Calculated properties

We ran r2SCAN on an In atom (bonded to 6 O; 3.08 Å from the defect) at interstitial H (charge +1; as a hydroxyl; nearest metals Ga at 2.5 Å, Zn at 2.5 Å, Zn at 2.5 Å, Zn at 2.6 Å and Ga at 3.0 Å) in amorphous InGaZnO4 (remark: not checked against measurements; a learned potential made the glass; without the cell's charged background, about 0.2 eV higher per unit of positive charge; with the core hole its sign may differ) and found that its initial-state ΔBE(In 1s) vs. the In mean in the defect-free film is 0.33 eV and its initial-state ΔBE(In 1s) vs. the same atom without the defect is 0.28 eV.